Simulation summary

| Compound | Space group | System | Theory | Remark | Result |
|---|---|---|---|---|---|
| AlGa$_3$Hg$_2$Se$_4$ | Cm, #8 | - | GGA-PBEsol | doubtful | m$_e$* 0.31 m0 |
| Al$_2$Ti$_5$Zn | C2/m, #12 | - | r²SCAN | - | a-axis lattice constant 5.660 Å; unit cell dimension b 5.660 Å; unit cell dimension c 8.496 Å |
| Cl$_2$Ni | P6$_3$mc, #186 | 2D slab, 1 monolayer | HISS | - | magnetization M 0.67 μ_B/atom |
| Sr$_3$YZn$_4$(110) surface | P4/mmm, #123 | 7.9-Å-thick slab | PET-MAD-S 1.6 (machine-learned potential) | - | surface formation energy 0.68 J/m² |
| GaRuSc | P-62m, #189 | neutral vacant Sc site (Va$_{Sc}$), 27-atom cell, chemical potentials of the pure elements | r²SCAN | - | formation energy E$_f$ 3.52 eV |
| AsCl$_5$Fr$_2$ | I4mm, #107 | S at the Cl position (S$_{Cl}$) (site 2 of 2), substitution level 1/20 | HSE | - | computed largest energy gap near the Fermi level 2.457 eV; computed ε(lowest unoccupied) − ε(highest occupied) 1.338 eV; net spin magnetization integrated over the cell 1 Bohr magnetons; largest single-site spin moment (m$_{max}$) 0.218 Bohr magnetons |
| AuCaGaIn(100) surface | C2/m, #12 | 10.4-Å-thick slab | HISS | - | computed band gap 0.00 eV |
| Ge$_5$Ni$_4$Pd$_4$Si$_3$ | Pm, #6 | Cu at the Ni position (Cu$_{Ni}$) (next to 5 Ge, 3 Ni, 1 Pd and 1 Si), substitution level 1/8 | r²SCAN | - | a-axis lattice constant 8.157 Å; unit cell dimension b 3.479 Å; unit cell dimension c 8.148 Å; average bond length at the dopant site (10 nearest neighbors) 2.632 Å; relative change in volume per atom 0.827 % |
| Cl$_4$Gd$_2$S | C2/c, #15 | - | GGA-PBEsol | - | a-axis lattice constant 14.88 Å; unit cell dimension b 6.293 Å; unit cell dimension c 6.900 Å |
| InMg$_3$Pd$_2$(110) surface | P4/mmm, #123 | 8.7-Å-thick slab | rev-vdW-DF2 | doubtful: it includes the strain energy of another functional's geometry | surface formation energy 1.05 J/m² |
| Ni3TeO6-type FeMn$_2$O$_6$W | - | neutral Mn on the W site (Mn$_{W}$), 40-atom supercell | GGA-PBEsol | - | D(E) averaged from about 0.4 eV below to about 0.4 eV above E$_F$ 0.449 states/eV per atom; spin polarisation near the Fermi level -73.44 %; net spin magnetization integrated over the cell 21 Bohr magnetons; largest single-site spin moment (m$_{max}$) 3.946 Bohr magnetons |
| BaSrIrGa | R3m | (11-20) surface, 4.3 Å film | r2SCAN+SOC | - | E$_{vac}$ − E$_F$ 2.45 eV |
| CaCdPH | P63mc | (11-20) surface, 10.5 Å film | PET-MAD-S 1.6 (machine-learned potential) | - | surface formation energy 0.76 J/m² |
| BaMnO$_8$S$_2$ | R-3, #148 | neutral vacant O site (Va$_{O}$) (4-fold site), 36-atom supercell | PBEsol+DMFT | - | largest screened d-shell local moment in the paramagnetic phase 4.881 Bohr magnetons; instantaneous d-shell moment (maximum over sites) 4.893 Bohr magnetons |
| Al$_4$CaMg | F-43m, #216 | Cd at the Al position (Cd$_{Al}$), x_Cd = 25% | GGA-PBEsol | - | D(E) averaged from about 0.4 eV below to about 0.4 eV above E$_F$ 0.520 states/eV per atom |
| Hf$_2$IrO$_8$W | Cmmm, #65 | neutral interstitial O (O$_{i}$), 24-atom cell, chemical potentials of the pure elements | r²SCAN | doubtful | formation energy E$_f$ -0.76 eV |
| RhCo7 | P-6m2 | Ir substituting for Co (site 1 of 3), 1 in 21 | r2SCAN-L | - | D(E) averaged from about 0.4 eV below to about 0.4 eV above E$_F$ 0.981 states/eV per atom; spin polarisation near the Fermi level -42.48 %; net spin magnetization integrated over the cell 36.57 Bohr magnetons; largest single-site spin moment (m$_{max}$) 1.748 Bohr magnetons |
| Ba$_2$Pt$_3$Zn$_6$(10-10) surface | P-62m, #189 | 6.8-Å-thick slab | r2SCAN+SOC | - | computed band gap 0.00 eV |
| ScInN2 | P1 | Hf substituting for Sc (site 3 of 3), 1 in 6 | TPSS | - | computed largest energy gap near the Fermi level 1.565 eV; computed ε(lowest unoccupied) − ε(highest occupied) 0.000 eV |
| Fe$_3$Mn$_3$Ni$_4$(110) surface | P4/mmm, #123 | 3.5-Å-thick slab | GGA-PBEsol | - | computed band gap 0.00 eV |
| AsCu$_4$LaP$_2$ | P4/nmm, #129 | neutral vacant As site (Va$_{As}$), 32-atom supercell | SOGGA | - | D(E) averaged from about 0.4 eV below to about 0.4 eV above E$_F$ 0.235 states/eV per atom |
| AgCuLaY | P4mm, #99 | - | SevenNet-l3i5 (machine-learned potential) | - | lowest zone-centre optic mode frequency (negative when imaginary) 47.56 cm-1 |
| GaPt$_4$Zn$_3$ | Fmmm, #69 | - | r2SCAN+D3(BJ) | - | D(E) averaged from about 0.4 eV below to about 0.4 eV above E$_F$ 0.202 states/eV per atom |
| O$_5$TaV | Pnma, #62 | Br at the O position (Br$_{O}$) (site 1 of 4), substitution level 1/20 | r²SCAN | - | energy of substitution 3.21 eV |
| Mo$_4$S$_3$Se$_2$Te$_3$ | Pm, #6 | - | HSE | - | computed largest energy gap near the Fermi level 1.183 eV; computed ε(lowest unoccupied) − ε(highest occupied) 1.183 eV |
| Rb2ZrSb2 | Ibam | - | r²SCAN | - | cell volume per atom 44.0 Å³ per atom |
| Ag$_2$AlBa | - | slab cut parallel to the (11-20) plane, film thickness ~11 Å, plane indexed on the ordered lattice, Li replacing the outermost Ag atoms | GGA-PBEsol | - | D(E) averaged from about 0.2 eV below to about 0.2 eV above E$_F$ 0.817 states/eV per atom |
| Cu$_2$MnS$_4$Si | I-42m, #121 | Al at the Si position (Al$_{Si}$), substitution level 1/5 | r²SCAN | - | a-axis lattice constant 5.349 Å; unit cell dimension c 10.32 Å; average bond length at the dopant site (4 nearest neighbors) 2.253 Å; relative change in volume per atom 0.563 % |
| Fe$_2$SnU$_2$(100) surface | P4/mbm, #127 | 10.8-Å-thick slab | r²SCAN | - | surface formation energy 1.65 J/m² |
| Pd$_3$Pt | P-6m2, #187 | Ir at the Pt position (Ir$_{Pt}$), substitution level 1/9 | optB88-vdW | doubtful: it includes the strain energy of another functional's geometry | energy of substitution 0.40 eV |
| AlAsGa$_6$Sb$_6$ | R3m, #160 | neutral interstitial As (As$_{i}$), 42-atom cell, chemical potentials of the pure elements | GGA-PBEsol | - | formation energy E$_f$ 2.04 eV |
| CuNi$_2$Zr(100) surface | I4/mmm, #139 | 3.8-Å-thick slab | BEEF-vdW | - | D(E) averaged from about 0.2 eV below to about 0.2 eV above E$_F$ 1.106 states/eV per atom |